First-principles data

Formula & Symmetry & Case & Method & Remark & Result \\
\hline
gas-phase dissociation YCp2(SH)⁺ → YCp2⁺ + SH & - & - & ωB97M-V//ωB97X-D3(BJ) & not checked against measurements & dissociation energy at 0 K 1.02 eV \\
pristine rutile TiO$_{2}$(110) & - & O atom (in CH3O; bonded to C, and to Ti of the surface) of the adsorbed product of the step MeOH → OMe* + H* (MeOH dissociates at a bond to H), θ = 0.87 nm⁻² & r²SCAN on r²SCAN+rVV10 geometries & the product may have lower forms & Bader charge on O in the ground state -1.09 e; Bader atomic charge q(O) in the core-hole final state, hole charge counted -0.68 e; increase in the adsorbate's Bader electron population with the core hole (an overestimate of the charge transfer) 0.42 \\
single Zn atom adsorbed on Re(0001) & - & - & transition-state theory on RPBE with r²SCAN+rVV10's prefactor & the same calculation in r2SCAN+rVV10 missed its lab check on barriers; only a scale, as the barrier is under 3 kT & adatom hop rate per path along the easy diffusion direction at 250 °C 1.9e+11 s⁻¹; adatom hop rate per path along the easy diffusion direction at 400 °C 3.2e+11 s⁻¹ \\
amorphous Si$_{3}$N$_{4}$ slab bearing 4.3 NH$_{2}$ and 4.3 NH per square nanometer of surface & - & etch step (*N)2(*NH)Si(NH2) + HCl(g) → (*N)2(*NH)SiCl + NH3(g) (HCl replacing NH2), at the silicon atom originally bound to nitrogen at 1.71, 1.71, 1.81 and 1.85 Å, with the 1.71 Å bond being cleaved, 1.16 nm² slab model & r²SCAN+rVV10 & its edge-sharing tetrahedra may be unusually reactive; one patch of a glass that a learned potential made; one site of one small amorphous model; the surface is metastable, as it has a lower form & ΔE$_{ZPE}$ (separated reactants → separated products) 0.06 eV \\
diamond-cubic Ge & Fd-3m & W on Ge's site, at the measured lattice, charge -1, spin 1/2, about D2d symmetry, nucleus: Ge with 4 Ge at 2.45 Å, 6.18 Å from the atom with the most spin, mean of 8 alike & PBEsol on HSE06 geometries & - & Voronoi spin population of the atom 0.000 electrons \\
Ru(acac)3 adsorbed on Ru(0001) precovered with 5.0 CH3 per nm² & - & 1.59 nm² cell, acac: acetylacetonate & rev-vdW-DF2 & - & net QTAIM charge on the adsorbate -1.04 e; adsorption-induced work function change -0.21 eV; top harmonic vibrational frequency of the adsorbed species 3102 cm⁻¹ \\
gaseous BMe2(NC4H8) & - & name: dimethyl(pyrrolidino)borane & ωB97X-D3(BJ) & - & distance between the central B atom and a coordinating C atom 1.589 Å; B–N separation 1.402 Å; θ_C-B-C 120 °; C-B-N bond angle 120 ° \\
amorphous In-Ga-Zn-O (In:Ga:Zn = 3:1:1) & - & In atom (bonded to 6 O; 3.75 Å from the defect) at an O vacancy holding two H (charge 0; as two H on metals; the missing O was bonded to 2 In and 1 Ga; nearest metals In at 1.8 Å, Ga at 2.0 Å, In at 2.9 Å, Zn at 3.1 Å and In at 3.3 Å) & HSE06 on r²SCAN geometries & such values missed their lab check, which had only other elements; a learned potential made the glass; includes a lasting rearrangement of the glass & ¹¹⁵In NMR quadrupolar coupling parameter C_Q 143 MHz \\
single In adatom on Si(100)-(2×1), with one OH and one H on each dimer, and every OH on the same side of the row & - & - & HSE06+D3(BJ)//r²SCAN+rVV10 & the same calculation in r2SCAN+rVV10 missed its lab check on metal adatoms; may depend on the cell and k-mesh & energy change on adsorbing an isolated atom on the surface (negative if bound) -1.578 eV \\
(0001) LaF$_{3}$ & - & ligand transfer F* + Zn(C2H5)2 → C2H5* + ZnF(C2H5), which hands C2H5 to a top La atom (originally bonded to 9 F), 1.33 nm² supercell & transition-state theory on RPBE//r²SCAN+rVV10 & r2SCAN+rVV10 missed its lab check on barriers; a lower path may exist; the barrier may be largely the molecule's release from another site; the products lie above the transition state & log10(rate/s⁻¹) per free site, from the gas at 1 Torr and 150 °C -23.4; log10(rate/s⁻¹) per free site, from the gas at 1 Torr and 250 °C -18.8; log10(rate/s⁻¹) per free site, from the gas at 1 Torr and 350 °C -15.7 \\
amorphous In-Ga-Zn oxide (In:Ga:Zn = 1:4:1) & - & O atom (bonded to 1 In and 2 Ga; 3.05 Å from the defect) at interstitial H (charge -1; as a hydroxyl; nearest metals Zn at 2.4 Å, Ga at 2.5 Å, Zn at 2.6 Å, Ga at 2.6 Å and In at 3.1 Å) & HSE06 on r²SCAN geometries & such values missed their lab check; a learned potential made the glass; metals trap two of the electrons, and in HSE06 such forms are almost never as stable as charge +1; includes a lasting rearrangement of the glass & ¹⁷O quadrupolar coupling constant C_Q 5.56 MHz \\
amorphous InGaZnO4 (cooled at 3 K/ps) & - & In atom (bonded to 5 O; 3.82 Å from the defect) at an O vacancy (charge 0; the missing O was bonded to 2 In and 2 Zn; nearest metals In at 1.9 Å, In at 1.9 Å, Zn at 2.2 Å, Zn at 2.3 Å and Ga at 3.4 Å) & LAK on r²SCAN geometries & such values missed their lab check, which had only other elements; a learned potential made the glass & ¹¹⁵In NMR quadrupolar coupling parameter C_Q -252 MHz \\
Al$_{3}$Nb & No. 139 & vacancy-mediated Ca diffusion, occupying the Al lattice site, associated with a missing Al atom & RPBE on r²SCAN geometries & not checked against measurements & binding energy of the solute–vacancy pair (positive values mean binding) 0.05 eV \\
vacuum-separated Hf$_{0.5}$Zr$_{0.5}$O$_{2}$ (100) slab containing 6 cation planes and constructed from the non-centrosymmetric orthorhombic structure (space group Pca2_1) & - & polar axis c, Hf and Zr in alternate planes, 1×2 cell, bare, doped with 1 Ta for Hf and 1 N for O per 51 Å² cell, dopants in the second cation layer at the face with the lower vacuum level before doping & LDA on r²SCAN+rVV10 geometries & the same calculation in r2SCAN+rVV10 missed its lab check; the doped film is only metastable; the doped film is only metastable with the dopants in the middle & segregation energy from the film center, negative if favorable -0.129 eV per Ta \\
additional O atom in a-ZrB$_{2}$ & - & mean over sampled cells, zero-point vibrations neglected & DFT (r2SCAN) & not checked against measurements; a most stable site has a host atom moved to another place, and a lower one may have been missed; a cell of the glass isn't fully settled; the settled glass's own saddles weren't calculated, which makes the barrier unsure; for H in metallic glasses such barriers are mostly above the measured ones; a learned potential made the glass & activation energy of the diffusion coefficient 2.89 eV \\
amorphous In-Zn oxide (In:Zn = 1:2) & - & O atom (bonded to 1 In and 3 Zn; 3.96 Å from the defect) at interstitial H (charge -1; as a hydroxyl; nearest metals Zn at 2.3 Å, Zn at 2.4 Å, In at 2.8 Å, Zn at 3.0 Å and In at 3.0 Å) & HSE06 on r²SCAN geometries & such values missed their lab check; a learned potential made the glass; it may ionize in a larger cell; metals trap two of the electrons, and in HSE06 such forms are almost never as stable as charge +1 & ¹⁷O quadrupolar coupling constant C_Q -1.46 MHz \\
gas-phase dissociative ionization e⁻ + Nb(tBu)Cl$_{4}$ → NbCl$_{4}$ + tBu⁺ + 2 e⁻ & - & - & PBE0-D3(BJ)//ωB97X-D3(BJ) & not checked against measurements & thermochemical threshold at 0 K 7.85 eV \\
In$_{2}$Se$_{2}$Te quintuple layer of α-In$_{2}$Se$_{3}$ type (Te-In-Se-In-Se from the top) & - & relaxed from a polar starting structure with the fourfold-coordinated metal at the bottom and the sixfold-coordinated one on top & r²SCAN+rVV10 & not checked against measurements; rough, as the gap is nearly or fully closed; another form is lower than the polar one & VBM at Γ relative to the vacuum level above -5.560 eV; zone-center conduction-band minimum (CBM) measured from the upper-surface vacuum level -5.421 eV \\
gas-phase ligand exchange Ru(acac)2(CO)2 + Al(CH3)3 → Ru(acac)(CH3)(CO)2 + Al(acac)(CH3)2 & - & acac: acetylacetonate & PBE0-D3(BJ)//ωB97X-D3(BJ) & not checked against measurements & heat of reaction ΔH at 298 K -146.9 kJ/mol \\
Si vacancy containing added H near the interface of Si$_{3}$N$_{4}$ with the (001) face of Si & - & depth in Si = 1.2 Å, relative to interface 1 & DFT (r2SCAN) & one site in one model; includes a wider rearrangement of the stack; the carrier is trapped on other atoms nearby; not checked against measurements & binding energy of H relative to a free H atom (positive if bound), charge state -1 before and after binding 4.01 eV; binding energy of H relative to a free H atom (positive if bound), charge state -2 before and after binding 1.27 eV; energy gained on binding a free hydrogen atom when the Fermi level lies at silicon mid-gap 4.01 eV; energy required to remove H as a free atom with E$_{F}$ at the bottom of the Si conduction band 4.01 eV \\
GaF3(01-12) at its fivefold site & - & ligand transfer F* + B(CH3)3 → CH3* + BF(CH3)2, which hands CH3 to a top Ga atom (originally bonded to 5 F), 2.01 nm² cell & HSE06-D3(BJ)//r²SCAN+rVV10 & not checked against measurements & energy of the most strongly bound state found relative to the separated reactants -1.32 eV; ΔE$_{reaction}$, most strongly bound state found to noninteracting products 1.28 eV \\
RuCl2(CO)3(ads) → RuCl(CO)3(ads) + Cl(ads) on RuAl(100) (Al termination, Al precoverage 14.9 nm⁻²) & - & in-plane cell area 1.07 nm² & rev-vdW-DF2 & the layer is metastable; a lower path, on which other bonds change too, may exist & breaking Ru-Cl bond distance at the TS 4.23 Å; absolute value of the transition-state imaginary frequency, frozen slab 71 cm⁻¹; q$_{Bader}$(ads) at the TS -7.64 e; ΔZPE‡ (forward) -0.02 eV \\
the aqueous cleavage of the Zn-O bond of Zn(OH)(H2O)2-OGa(OH)2(H2O) (a cluster model of an oxide of In, Ga, Zn or Sn, such as IGZO or ITO) by HF2⁻ & - & 3 further explicit waters, etchant at 1 mol/L, a path on which the metal first binds the new group & ωB97M-V/C-PCM//B3LYP-D4 & this method missed its lab check; includes the metal's uptake of water; the metal may hold too few waters; forms with a further bridge, which can be much lower, were left out & free energy of the pre-reaction complex with respect to the isolated reactants at 25 °C -36.2 kJ/mol; ΔG$_{TS1}$ relative to the sum of the isolated reactants (Zn–F bond making, T = 25 °C) -12.8 kJ/mol; G(first intermediate) − G(separated reactants) at 25 °C (intermediate with the bond intact and a new non-water group on the metal) -34.3 kJ/mol; ΔG of TS2 vs. separated reactants (Zn–F formation, 25 °C) -20.3 kJ/mol; G(INT2) − G(separated reactants) at 25 °C (bond intact, new non-aqua ligand on the metal) -42.4 kJ/mol \\
amorphous In-Ga-Zn-O (In:Ga:Zn = 1:3:6) & - & O atom (bonded to 5 Zn; 2.90 Å from the defect) at an O vacancy (charge 0; the missing O was bonded to 1 Ga and 3 Zn; nearest metals Zn at 1.5 Å, Ga at 1.6 Å, Zn at 2.0 Å, Zn at 2.7 Å and Zn at 3.5 Å) & HSE06 on r²SCAN geometries & such values missed their lab check; a learned potential made the glass & ¹⁷O quadrupolar coupling constant C_Q 3.85 MHz \\